Calculated properties

Crystal	System	Theory	Remark	Result
cerium-doped tetragonal-phase Hf0.5Zr0.5O2 (P42/nmc), doping level 9.38% of cation sites	stress-free, one quasi-random Zr15Hf14Ce3O64 cell	DFT-HSE06	the same calculation in r2SCAN+rVV10 missed its lab check; functionals disagree widely	⟨ε^S⟩, static relative permittivity 59.3; smallest eigenvalue of the static εr tensor at zero strain change 20.0; intermediate principal component of the static permittivity tensor (clamped) 74.3; maximum principal value of the clamped static dielectric tensor (constant strain) 83.7
P21/c Hf0.5Zr0.5O2 with 37.5% of the cations replaced by Ti	stress-free, one quasi-random Ti12Hf10Zr10O64 cell	DFT-PBEsol	-	⟨ε^S⟩, static relative permittivity 24.9; smallest eigenvalue of the static εr tensor at zero strain change 18.6; intermediate principal component of the static permittivity tensor (clamped) 25.2; maximum principal value of the clamped static dielectric tensor (constant strain) 30.8
tetragonal (P42/nmc) Hf0.5Zr0.5O2 with Nb on 12.5% of the cation sites and N on 6.25% of the anion sites	stress-free, one quasi-random Hf14Zr14Nb4O60N4 cell	DFT-HSE06	the same calculation in r2SCAN+rVV10 missed its lab check; the tetragonal cell is distorted, and is tetragonal only on average	⟨ε^S⟩, static relative permittivity 46.6; smallest eigenvalue of the static εr tensor at zero strain change 19.2; intermediate principal component of the static permittivity tensor (clamped) 53.6; maximum principal value of the clamped static dielectric tensor (constant strain) 67.0
polar orthorhombic (Pca21) ZrO2 with Ba on 6.25% of the cation sites and compensating vacancies on 3.12% of the O sites	stress-free, one quasi-random Zr30Ba2O62 cell	r2SCAN+rVV10	-	⟨ε^S⟩, static relative permittivity 25.9; static relative permittivity εr along the long axis a at constant strain 22.7; b-axis static k value at fixed strain 25.7; static k value along the polar c axis at fixed strain 29.1
Y,Ta-codoped polar orthorhombic ZrO2 (Pca2₁) with 12.5% Y and 12.5% Ta on the cation sites	stress-free, one quasi-random Zr24Y4Ta4O64 cell	r2SCAN+rVV10	-	⟨ε^S⟩, static relative permittivity 26.0; static relative permittivity εr along the long axis a at constant strain 22.0; b-axis static k value at fixed strain 28.1; static k value along the polar c axis at fixed strain 27.9
rutile TiO2 with 1 Al for Ti and 1 F for O in 8 formula units	lowest arrangement found, (101) film clamped to the lattice of RuO2, space group P1, the ideal rutile cell's axes, single domain at 0 K and fixed strain	DFT-PBEsol	the same calculation in r2SCAN+rVV10 missed its lab check; for one orientation of the dopants; undoped rutile TiO2 comes out much too soft	average static dielectric constant 99.6; static out-of-plane permittivity 121; static κ along the a axis 88.7; static permittivity εb 74.7; zero-frequency relative permittivity for E ∥ c 135
Sc-doped anatase TiO2 with 2 Sc substituting for Ti and 1 oxygen vacancy per 16 formula units	lowest arrangement found, stress-free, space group Pm, the ideal anatase cell's axes a ≤ b, single domain at 0 K and fixed strain	DFT (LDA)	the same calculation in r2SCAN+rVV10 missed its lab check	average static dielectric constant 38.4; static κ along the a axis 45.7; static permittivity εb 47.4; zero-frequency relative permittivity for E ∥ c 22.3
Ge-doped anatase TiO2 (1 Ge replacing Ti per 16 f.u.)	stress-free, space group P-4m2, the ideal anatase cell's axes a ≤ b, single domain at 0 K and fixed strain	DFT-PBEsol	the same calculation in r2SCAN+rVV10 missed its lab check	average static dielectric constant 44.9; static κ along the a axis 53.7; static permittivity εb 53.7; zero-frequency relative permittivity for E ∥ c 27.3
polar orthorhombic (Pca21) HfO2 with Y on 12.5% of the cation sites and compensating vacancies on 3.12% of the O sites	stress-free, one quasi-random Hf28Y4O62 cell	DFT-r2SCAN	-	⟨ε^S⟩, static relative permittivity 22.2; static relative permittivity εr along the long axis a at constant strain 19.3; b-axis static k value at fixed strain 22.8; static k value along the polar c axis at fixed strain 24.5
perovskite SrTiO3:Na,F (1 Na_Sr + 1 F_O per 8 f.u.)	lowest arrangement found, stress-free, space group Cm, pseudocubic axes a ≤ b ≤ c, single domain at 0 K and fixed strain	r2SCAN+rVV10 with PBEsol's Born charges and ε∞	this method missed its lab check; functionals disagree over twofold along one direction; the cell is polar, so this may be a frozen ferroelectric's response; omits the quantum motion that keeps real SrTiO3 non-polar	average static dielectric constant 148; static κ along the a axis 136; static permittivity εb 136; zero-frequency relative permittivity for E ∥ c 171
Al-doped, O-deficient tetragonal HfO2 (P42/nmc) with Al on 12.5% of cation sites and compensating vacancies on 3.12% of O sites	clamped to the polar phase's (001) plane at -2% biaxial strain, in its own lowest orientation, one quasi-random Hf28Al4O62 cell	DFT (LDA)	the same calculation in r2SCAN+rVV10 missed its lab check; the tetragonal cell is distorted, and is tetragonal only on average	⟨ε^S⟩, static relative permittivity 23.7; static εzz at fixed strain (z along both the film normal and the fourfold axis) 18.6; smallest eigenvalue of the static εr tensor at zero strain change 18.2; intermediate principal component of the static permittivity tensor (clamped) 22.5; maximum principal value of the clamped static dielectric tensor (constant strain) 30.3
polar orthorhombic (Pca21) ZrO2 with V on 12.5% of the cation sites and compensating vacancies on 3.12% of the cation sites	stress-free, one quasi-random Zr27V4O64 cell	DFT-PBEsol	-	⟨ε^S⟩, static relative permittivity 31.1; static relative permittivity εr along the long axis a at constant strain 24.3; b-axis static k value at fixed strain 31.9; static k value along the polar c axis at fixed strain 37.1
monoclinic (P21/c) HfO2 with Nd on 6.25% of the cation sites and compensating vacancies on 1.56% of the O sites	clamped to the polar phase's (001) plane at +2% biaxial strain, in its own lowest orientation, one quasi-random Hf30Nd2O63 cell	DFT (LDA)	not checked against measurements	⟨ε^S⟩, static relative permittivity 17.7; strain-clamped static permittivity along the film normal, with both the long axis and the twofold axis in the plane of the film 20.2; average high-frequency dielectric constant ε∞ 4.93; smallest eigenvalue of the static εr tensor at zero strain change 14.9; intermediate principal component of the static permittivity tensor (clamped) 17.9; maximum principal value of the clamped static dielectric tensor (constant strain) 20.2
germanium-doped tetragonal-phase ZrO2 (P42/nmc), doping level 6.25% of cation sites	clamped to the polar phase's (001) plane at -3% biaxial strain, in its own lowest orientation, one quasi-random Zr30Ge2O64 cell	DFT (LDA)	the same calculation in r2SCAN+rVV10 missed its lab check	⟨ε^S⟩, static relative permittivity 33.9; static εzz at fixed strain (z along both the film normal and the fourfold axis) 19.5; smallest eigenvalue of the static εr tensor at zero strain change 19.5; intermediate principal component of the static permittivity tensor (clamped) 36.9; maximum principal value of the clamped static dielectric tensor (constant strain) 45.3
Sb-doped, O-deficient tetragonal Hf0.5Zr0.5O2 (P42/nmc) with Sb on 6.25% of cation sites and compensating vacancies on 1.56% of O sites	stress-free, one quasi-random Hf15Zr15Sb2O63 cell	r2SCAN+rVV10	this method missed its lab check; the tetragonal cell is distorted, and is tetragonal only on average	⟨ε^S⟩, static relative permittivity 36.7; smallest eigenvalue of the static εr tensor at zero strain change 22.8; intermediate principal component of the static permittivity tensor (clamped) 38.3; maximum principal value of the clamped static dielectric tensor (constant strain) 49.1
12.5 cat.% Y-doped monoclinic (P21/c) ZrO2 with charge-compensating vacancies on 3.12% of the oxygen sites and the dopants filling consecutive cation planes perpendicular to the c axis of the polar phase	stress-free, Zr28Y4O62 cell	DFT-PBEsol	-	⟨ε^S⟩, static relative permittivity 19.7; average high-frequency dielectric constant ε∞ 5.09; smallest eigenvalue of the static εr tensor at zero strain change 16.7; intermediate principal component of the static permittivity tensor (clamped) 20.3; maximum principal value of the clamped static dielectric tensor (constant strain) 22.0
TiO2:Sc (rutile, 2 Sc_Ti + 1 V_O in 8 f.u.)	lowest arrangement found, (001) film at 0% biaxial strain, space group Imm2, the ideal rutile cell's axes a ≤ b, single domain at 0 K and fixed strain	r2SCAN+rVV10 with PBEsol's Born charges and ε∞	this method missed its lab check; undoped rutile TiO2 comes out much too soft	average static dielectric constant 38.0; static out-of-plane permittivity 39.3; static κ along the a axis 37.4; static permittivity εb 37.4; zero-frequency relative permittivity for E ∥ c 39.3
Ga-doped, O-deficient tetragonal ZrO2 (P42/nmc) with Ga on 12.5% of cation sites and compensating vacancies on 3.12% of O sites	clamped to the polar phase's (001) plane at -2% biaxial strain, in its own lowest orientation, one quasi-random Zr28Ga4O62 cell	DFT-r2SCAN	the same calculation in r2SCAN+rVV10 missed its lab check; the tetragonal cell is distorted, and is tetragonal only on average	⟨ε^S⟩, static relative permittivity 29.6; static εzz at fixed strain (z along both the film normal and the fourfold axis) 25.6; smallest eigenvalue of the static εr tensor at zero strain change 25.6; intermediate principal component of the static permittivity tensor (clamped) 29.7; maximum principal value of the clamped static dielectric tensor (constant strain) 33.5
polar orthorhombic (Pca21) Hf0.5Zr0.5O2 with Yb on 12.5% of the cation sites and compensating vacancies on 3.12% of the O sites	stress-free, one quasi-random Hf14Zr14Yb4O62 cell	r2SCAN+rVV10	-	⟨ε^S⟩, static relative permittivity 24.1; static relative permittivity εr along the long axis a at constant strain 20.2; b-axis static k value at fixed strain 23.9; static k value along the polar c axis at fixed strain 28.2
polar orthorhombic (Pca21) ZrO2 with Gd on 3.12% of the cation sites and F on 1.56% of the anion sites	stress-free, one quasi-random Zr31GdO63F cell	DFT-PBEsol	-	⟨ε^S⟩, static relative permittivity 26.2; static relative permittivity εr along the long axis a at constant strain 22.4; b-axis static k value at fixed strain 28.6; static k value along the polar c axis at fixed strain 27.5
monoclinic (P21/c) ZrO2 with Sc on 12.5% of the cation sites and F on 6.25% of the anion sites	stress-free, one quasi-random Zr28Sc4O60F4 cell	DFT-r2SCAN	-	⟨ε^S⟩, static relative permittivity 19.0; smallest eigenvalue of the static εr tensor at zero strain change 16.2; intermediate principal component of the static permittivity tensor (clamped) 20.0; maximum principal value of the clamped static dielectric tensor (constant strain) 20.6
silicon-doped tetragonal-phase Hf0.5Zr0.5O2 (P42/nmc), doping level 6.25% of cation sites	clamped to the polar phase's (111) plane at +1% biaxial strain, in its own lowest orientation, one quasi-random Hf15Zr15Si2O64 cell	DFT-r2SCAN	the same calculation in r2SCAN+rVV10 missed its lab check; the tetragonal cell is distorted, and is tetragonal only on average	⟨ε^S⟩, static relative permittivity 32.3; static εzz at fixed strain, z along the film normal and the fourfold axis at about 55° to z 38.2; smallest eigenvalue of the static εr tensor at zero strain change 22.6; intermediate principal component of the static permittivity tensor (clamped) 33.7; maximum principal value of the clamped static dielectric tensor (constant strain) 40.6
polar orthorhombic (Pca21) ZrO2 with La on 6.25% of the cation sites and compensating vacancies on 1.56% of the O sites	stress-free, one quasi-random Zr30La2O63 cell	DFT-r2SCAN	-	⟨ε^S⟩, static relative permittivity 27.1; static relative permittivity εr along the long axis a at constant strain 23.0; b-axis static k value at fixed strain 28.4; static k value along the polar c axis at fixed strain 29.9
rutile TiO2 with 4 Al for Ti and 2 O vacancies in 12 formula units	lowest arrangement found, stress-free, space group Pmma, the ideal rutile cell's axes a ≤ b, single domain at 0 K and fixed strain	DFT-PBEsol	the same calculation in r2SCAN+rVV10 missed its lab check; undoped rutile TiO2 comes out much too soft	average static dielectric constant 28.8; static κ along the a axis 20.7; static permittivity εb 20.7; zero-frequency relative permittivity for E ∥ c 45.0